{"compound": "high-temperature tetragonal niobium oxide phosphate", "method": "PBEsol", "average ε∞": 4.189, "long-wavelength index of refraction (isotropic average)": 2.047, "birefringence (ne − no)": -0.025}